C-type Y2O3, Fe atom occupying an Y lattice site, charge 0, spin 5/2, on the Y site with 6 O at a mean 2.28 Å, about S6 symmetry, nucleus: Y with 6 O at 2.25 to 2.32 Å, 3.44 Å from the atom with the most spin, mean of 6 alike | PBEsol on HSE06 geometries (remark: hardly checked against measurements for such a metal; the isotropic part lacks core polarization) | ⁸⁹Y isotropic hyperfine coupling constant -1.10 MHz | ⁸⁹Y dipolar hyperfine coupling constant T (A∥ = A_iso + 2T) -0.16 MHz